Simulation summary

Q: What does DFT (PBEsol) give for Ag5CuSn2 in P21/m (-1.2% uniaxial strain along [001])?
A: The distance from Ag to its farthest first-shell neighbor is 3.023 Å and the mean transverse normal strain is 0.442 %.

Task: estimate the r2SCAN meta-GGA result for Ag₂AuBi₂ in Cmce, no. 64 ((100) in-plane biaxial strain of +2.4%).
Answer: distance from Ag to its farthest first-shell neighbor 3.080 Å and (100) out-of-plane strain -3.206 %

Q: What does DFT (PBEsol) give for AgCuInSn in Pm, no. 6 (at 6 GPa)?
A: The distance from Ag to its farthest first-shell neighbor is 3.283 Å and the volume strain εV is -6.717 %.

Task: estimate the DFT (PBE) result for Ag₅CuGaSn in Pmm2, no. 25.
Answer: distance from Ag to its farthest first-shell neighbor 3.148 Å

Q: What does DFT (PBEsol) give for Ag₂S in Cmcm, no. 63 ([100] axis strained uniaxially by +3%)?
A: The distance from Ag to its farthest first-shell neighbor is 2.644 Å and the mean transverse normal strain is -2.068 %.

Task: estimate the DFT (PBEsol) result for Ag₃BiGaNi₃ in Pmm2, no. 25.
Answer: distance from Ag to its farthest first-shell neighbor 3.014 Å

Q: What does DFT (PBEsol) give for Ag2TeO3 in C2/m (-3% uniaxial strain along [100])?
A: The distance from Ag to its farthest first-shell neighbor is 2.471 Å and the mean transverse normal strain is 1.144 %.

Task: estimate the DFT (PBEsol) result for MoAg in Cmmm (-2.4% uniaxial strain along [100]).
Answer: distance from Ag to its farthest first-shell neighbor 3.329 Å and mean transverse normal strain 1.247 %

Q: What does r2SCAN meta-GGA give for Ag₂Cu₄GaSn in Amm2, no. 38 ((010) in-plane biaxial strain of -1%)?
A: The distance from Ag to its farthest first-shell neighbor is 3.196 Å and the (010) out-of-plane strain is 1.827 %.

Q: What does r2SCAN meta-GGA give for AgTaW₃ in Cm, no. 8 ([001] axis strained uniaxially by +1%)?
A: The distance from Ag to its farthest first-shell neighbor is 3.241 Å and the mean transverse normal strain is -0.276 %.

Task: estimate the r2SCAN meta-GGA result for Ag₂Mo₅ in Fmmm, no. 69 ((001) in-plane biaxial strain of -2.25%).
Answer: distance from Ag to its farthest first-shell neighbor 3.242 Å and (001) out-of-plane strain 1.904 %

Q: What does DFT (PBE) give for Ag in C2/m (+1.2% biaxial strain in the (001) plane)?
A: The distance from Ag to its farthest first-shell neighbor is 2.963 Å and the (001) out-of-plane strain is -1.738 %.